rutile TiO2, (110) film strained 50% of the way to the lattice of RuO2, space group Cmm2, the ideal rutile cell's axes a ≤ b, single domain at 0 K and fixed strain by DFT-LDA (remark: the same calculation in r2SCAN+rVV10 missed its lab check; functionals disagree on how polar it is; the cell is polar, so this may be a frozen ferroelectric's response; undoped rutile TiO2 comes out much too soft) → permittivity between fields of ±1 MV/cm (normal to the film) 244, polarization induced by 1 MV/cm (normal to the film) 21.55 μC/cm², energy density stored at 1 MV/cm (normal to the film) 8.18 J/cm³
perovskite polymorph of CdZrO3, unstressed R3c cell, pseudocubic setting a ≤ b ≤ c, monodomain, constant strain, 0 K by r2SCAN+rVV10 with PBEsol's Born charges and ε∞ (remark: not checked against measurements) → permittivity between fields of ±1 MV/cm (along c) 27.1, polarization induced by 1 MV/cm (along c, in the stiffer sense) 2.26 μC/cm², energy density stored at 1 MV/cm (along c, in the stiffer sense) 1.09 J/cm³, polarization induced by 1 MV/cm (along c, in the softer sense) 2.36 μC/cm², energy density stored at 1 MV/cm (along c, in the softer sense) 1.21 J/cm³
rutile cell of 8 TiO2 formula units with 4 Ti replaced with Y and 2 O atoms removed, lowest-energy configuration found, relaxed to zero stress, space group P1, ideal rutile axes with a ≤ b, single domain at 0 K and constant strain by DFT (PBEsol) (remark: the same calculation in r2SCAN+rVV10 missed its lab check; the rutile cell is probably only metastable; undoped rutile TiO2 comes out much too soft) → permittivity between fields of ±1 MV/cm (along c) 19.8, polarization induced by 1 MV/cm (along c) 1.67 μC/cm², energy density stored at 1 MV/cm (along c) 0.83 J/cm³
perovskite polymorph of YScO3, Pnma cell relaxed at zero pressure then held fixed, pseudocubic frame with a ≤ b ≤ c, single-domain state at 0 K by r2SCAN+rVV10 with PBEsol's Born charges and ε∞ (remark: not checked against measurements) → permittivity between fields of ±1 MV/cm (along c) 32.9, polarization induced by 1 MV/cm (along c) 2.82 μC/cm², energy density stored at 1 MV/cm (along c) 1.44 J/cm³
anatase TiO2/HfO2 (001) superlattice, 1 and 1 cation planes in turn, stress-free, space group C2, the ideal anatase cell's axes a ≤ b, single domain at 0 K and fixed strain by r2SCAN+rVV10 with PBEsol's Born charges and ε∞ (remark: this method missed its lab check; the cell is polar, so this may be a frozen ferroelectric's response) → permittivity between fields of ±1 MV/cm (normal to the layers) 22.9, polarization induced by 1 MV/cm (normal to the layers) 1.94 μC/cm², energy density stored at 1 MV/cm (normal to the layers) 0.97 J/cm³
rutile TiO2, (110) film at +1% biaxial strain, space group Imma, the ideal rutile cell's axes a ≤ b, single domain at 0 K and fixed strain by r2SCAN+rVV10 with PBEsol's Born charges and ε∞ (remark: this method missed its lab check; its symmetry isn't settled; undoped rutile TiO2 comes out much too soft) → permittivity between fields of ±1 MV/cm (normal to the film) 152, polarization induced by 1 MV/cm (normal to the film) 13.40 μC/cm², energy density stored at 1 MV/cm (normal to the film) 6.21 J/cm³
rutile (110) TiO2/GeO2 SL, 1 and 3 cation planes in turn, stress-free, space group Pmm2, the ideal rutile cell's axes a ≤ b, single domain at 0 K and fixed strain by DFT-LDA (remark: the same calculation in r2SCAN+rVV10 missed its lab check; functionals disagree on whether it's polar; the cell is polar, so this may be a frozen ferroelectric's response; undoped rutile TiO2 comes out much too soft) → permittivity between fields of ±1 MV/cm (normal to the layers) 18.8, polarization induced by 1 MV/cm (normal to the layers) 1.57 μC/cm², energy density stored at 1 MV/cm (normal to the layers) 0.79 J/cm³
(001)-oriented rock-salt MgO/CaO superlattice, 1 and 1 cation planes in turn, stress-free, space group P4/mmm, pseudocubic axes a ≤ b, single domain at 0 K and fixed strain by DFT (PBEsol) (remark: not checked against measurements; r2SCAN+rVV10 misses the rise in permittivity seen in real (Be,Mg)O films) → permittivity between fields of ±1 MV/cm (normal to the layers) 41.7, polarization induced by 1 MV/cm (normal to the layers) 3.60 μC/cm², energy density stored at 1 MV/cm (normal to the layers) 1.75 J/cm³
BaTiO3 (perovskite, 8 f.u. cell, 1 Ge in place of Ti), unstressed R3m cell, pseudocubic setting a ≤ b ≤ c, monodomain, constant strain, 0 K by DFT-LDA (remark: the same calculation in r2SCAN+rVV10 missed its lab check; seems to include a switch that may be irreversible; the cell is polar, so this may be a frozen ferroelectric's response) → permittivity between fields of ±1 MV/cm (along c) 206, polarization induced by 1 MV/cm (along c, in the stiffer sense) 6.70 μC/cm², energy density stored at 1 MV/cm (along c, in the stiffer sense) 3.00 J/cm³, polarization induced by 1 MV/cm (along c, in the softer sense) 29.52 μC/cm², energy density stored at 1 MV/cm (along c, in the softer sense) 3.66 J/cm³
rutile TiO2 with 2 Ti replaced by Y and 1 oxygen vacancy in a supercell of 8 formula units, lowest-energy config. found, (101) film strained to match RuO2, s.g. P1, ideal rutile axes, monodomain, 0 K, const. strain by DFT (PBEsol) (remark: the same calculation in r2SCAN+rVV10 missed its lab check; the rutile cell is partly reconstructed; the cell is polar, so this may be a frozen ferroelectric's response; undoped rutile TiO2 comes out much too soft) → permittivity between fields of ±1 MV/cm (normal to the film) 48.9, polarization induced by 1 MV/cm (normal to the film, in the stiffer sense) 4.18 μC/cm², energy density stored at 1 MV/cm (normal to the film, in the stiffer sense) 2.08 J/cm³
rutile-type TiO2 with 1 Pb and 2 Ta substituted on the Ti sublattice per 8-formula-unit cell, lowest-energy ordering found, stress-free Cm structure, ideal rutile setting with a ≤ b, clamped single-domain response at 0 K by r2SCAN+rVV10 with PBEsol's Born charges and ε∞ (remark: this method missed its lab check; the cell is polar, so this may be a frozen ferroelectric's response; undoped rutile TiO2 comes out much too soft) → permittivity between fields of ±1 MV/cm (along c) 42.0, polarization induced by 1 MV/cm (along c, in the stiffer sense) 3.55 μC/cm², energy density stored at 1 MV/cm (along c, in the stiffer sense) 1.76 J/cm³, polarization induced by 1 MV/cm (along c, in the softer sense) 3.72 μC/cm², energy density stored at 1 MV/cm (along c, in the softer sense) 1.87 J/cm³
anatase TiO2 co-doped with 1 B substituting for Ti and 1 interstitial H per 8 formula units, lowest-energy arrangement identified, zero stress, space group P1, ideal anatase setting with a ≤ b, monodomain, clamped (constant-strain) response at 0 K by DFT (PBEsol) (remark: the same calculation in r2SCAN+rVV10 missed its lab check; the cell is polar, so this may be a frozen ferroelectric's response) → permittivity between fields of ±1 MV/cm (along b) 54.6, polarization induced by 1 MV/cm (along b, in the stiffer sense) 4.60 μC/cm², energy density stored at 1 MV/cm (along b, in the stiffer sense) 2.27 J/cm³, polarization induced by 1 MV/cm (along b, in the softer sense) 4.88 μC/cm², energy density stored at 1 MV/cm (along b, in the softer sense) 2.44 J/cm³
Ruddlesden-Popper-type Sr3Ti2O7 in which Sr is partly replaced by La and Na (1 and 1, respectively, per 2 formula units), lowest arrangement found, stress-free, space group P1, the ideal Ruddlesden-Popper cell's axes a ≤ b, single domain at 0 K and fixed strain by DFT-LDA (remark: the same calculation in r2SCAN+rVV10 missed its lab check; the cell is polar, so this may be a frozen ferroelectric's response) → permittivity between fields of ±1 MV/cm (along a) 96.4, polarization induced by 1 MV/cm (along a, in the stiffer sense) 8.03 μC/cm², energy density stored at 1 MV/cm (along a, in the stiffer sense) 3.90 J/cm³, polarization induced by 1 MV/cm (along a, in the softer sense) 8.88 μC/cm², energy density stored at 1 MV/cm (along a, in the softer sense) 4.48 J/cm³
SrTiO3 (perovskite, 4 f.u. cell, 3 Ba in place of Sr), lowest arrangement found, (001) film at -1% biaxial strain, space group Pm, pseudocubic axes a ≤ b, single domain at 0 K and fixed strain by r2SCAN+rVV10 with PBEsol's Born charges and ε∞ (remark: this method missed its lab check; functionals give different space groups; for one orientation of the dopants; the cell is polar, so this may be a frozen ferroelectric's response; omits the quantum motion that keeps real SrTiO3 non-polar) → permittivity between fields of ±1 MV/cm (normal to the film) 35.3, polarization induced by 1 MV/cm (normal to the film, in the stiffer sense) 2.84 μC/cm², energy density stored at 1 MV/cm (normal to the film, in the stiffer sense) 1.41 J/cm³
rutile TiO2 with 1 Zn for Ti and 1 O vacancy in 8 formula units, lowest arrangement found, stress-free, space group Cm, the ideal rutile cell's axes a ≤ b, single domain at 0 K and fixed strain by r2SCAN+rVV10 with PBEsol's Born charges and ε∞ (remark: this method missed its lab check; the cell is polar, so this may be a frozen ferroelectric's response; undoped rutile TiO2 comes out much too soft) → permittivity between fields of ±1 MV/cm (along c) 86.8, polarization induced by 1 MV/cm (along c, in the stiffer sense) 7.32 μC/cm², energy density stored at 1 MV/cm (along c, in the stiffer sense) 3.52 J/cm³, polarization induced by 1 MV/cm (along c, in the softer sense) 7.87 μC/cm², energy density stored at 1 MV/cm (along c, in the softer sense) 3.83 J/cm³
SrTiO3 (perovskite, 4 f.u. cell, 1 Zn in place of Sr), stress-free, space group Pm, pseudocubic axes a ≤ b ≤ c, single domain at 0 K and fixed strain by r2SCAN+rVV10 with PBEsol's Born charges and ε∞ (remark: this method missed its lab check; the cell is polar, so this may be a frozen ferroelectric's response; omits the quantum motion that keeps real SrTiO3 non-polar) → permittivity between fields of ±1 MV/cm (along b) 87.7, polarization induced by 1 MV/cm (along b) 7.68 μC/cm², energy density stored at 1 MV/cm (along b) 3.63 J/cm³
anatase-phase TiO2 in which 2 Al and 2 Ta replace Ti atoms in a cell of 8 formula units, lowest-energy arrangement identified, zero stress, space group C222, ideal anatase setting with a ≤ b, monodomain, clamped (constant-strain) response at 0 K by r2SCAN+rVV10 with PBEsol's Born charges and ε∞ (remark: this method missed its lab check) → permittivity between fields of ±1 MV/cm (along b) 30.4, polarization induced by 1 MV/cm (along b) 2.61 μC/cm², energy density stored at 1 MV/cm (along b) 1.29 J/cm³
rock-salt MgO with 2 Be for Mg in 16 formula units, one quasi-random cell, (111) film clamped to the lattice of TiN, space group P1, pseudocubic axes a ≤ b ≤ c, single domain at 0 K and fixed strain by DFT-LDA (remark: not checked against measurements; r2SCAN+rVV10 misses the rise in permittivity seen in real (Be,Mg)O films) → permittivity between fields of ±1 MV/cm (normal to the film) 9.77, polarization induced by 1 MV/cm (normal to the film) 0.78 μC/cm², energy density stored at 1 MV/cm (normal to the film) 0.39 J/cm³
(001) SrTiO3/SrSnO3 perovskite SL, 1 and 1 cation planes in turn, stress-free, space group P1, pseudocubic axes a ≤ b, single domain at 0 K and fixed strain by DFT (PBEsol) (remark: the same calculation in r2SCAN+rVV10 missed its lab check; functionals disagree on how polar it is; the cell is polar, so this may be a frozen ferroelectric's response; its symmetry isn't settled; omits the quantum motion that keeps real SrTiO3 non-polar) → permittivity between fields of ±1 MV/cm (normal to the layers) 31.4, polarization induced by 1 MV/cm (normal to the layers, in the stiffer sense) 2.69 μC/cm², energy density stored at 1 MV/cm (normal to the layers, in the stiffer sense) 1.35 J/cm³, polarization induced by 1 MV/cm (normal to the layers, in the softer sense) 2.70 μC/cm², energy density stored at 1 MV/cm (normal to the layers, in the softer sense) 1.35 J/cm³
rutile TiO2, (110) film strained 25% of the way to the lattice of SnO2, space group Ima2, the ideal rutile cell's axes a ≤ b, single domain at 0 K and fixed strain by DFT-LDA (remark: the same calculation in r2SCAN+rVV10 missed its lab check; functionals disagree on whether it's polar; the cell is polar, so this may be a frozen ferroelectric's response; its symmetry isn't settled; undoped rutile TiO2 comes out much too soft) → permittivity between fields of ±1 MV/cm (normal to the film) 137, polarization induced by 1 MV/cm (normal to the film) 12.07 μC/cm², energy density stored at 1 MV/cm (normal to the film) 5.92 J/cm³
RP-phase Ca4Hf3O10, stress-free, space group P21/c, the ideal Ruddlesden-Popper cell's axes a ≤ b, single domain at 0 K and fixed strain by DFT-LDA (remark: not checked against measurements; the Ruddlesden-Popper cell can't hold tilts that may lower it) → permittivity between fields of ±1 MV/cm (along b) 22.0, polarization induced by 1 MV/cm (along b) 1.86 μC/cm², energy density stored at 1 MV/cm (along b) 0.93 J/cm³
rutile TiO2 with 1 Ti replaced by Hf in a supercell of 8 formula units, (110) epilayer, in-plane biaxial strain -2%, space group C2/m, rutile prototype axes a ≤ b, monodomain, strain clamped, T = 0 K by DFT-LDA (remark: the same calculation in r2SCAN+rVV10 missed its lab check; for one orientation of the dopants; undoped rutile TiO2 comes out much too soft) → permittivity between fields of ±1 MV/cm (normal to the film) 218, polarization induced by 1 MV/cm (normal to the film) 19.17 μC/cm², energy density stored at 1 MV/cm (normal to the film) 6.40 J/cm³
rutile TiO2, (111) film strained 50% of the way to the lattice of IrO2, space group C2/m, the ideal rutile cell's axes a ≤ b, single domain at 0 K and fixed strain by DFT-LDA (remark: the same calculation in r2SCAN+rVV10 missed its lab check; its symmetry isn't settled; undoped rutile TiO2 comes out much too soft) → permittivity between fields of ±1 MV/cm (normal to the film) 255, polarization induced by 1 MV/cm (normal to the film) 22.46 μC/cm², energy density stored at 1 MV/cm (normal to the film) 10.02 J/cm³
RP-phase Ca3Zr2O7, (001) film at 0% biaxial strain, space group Cmc21, the ideal Ruddlesden-Popper cell's axes a ≤ b, single domain at 0 K and fixed strain by DFT-LDA (remark: not checked against measurements) → permittivity between fields of ±1 MV/cm (normal to the film) 23.5, polarization induced by 1 MV/cm (normal to the film) 1.99 μC/cm², energy density stored at 1 MV/cm (normal to the film) 1.00 J/cm³